- orthorhombic MoTiSiGe (#25): OFR2 density of states within about 0.4 eV of the Fermi level 0.620 states/eV per atom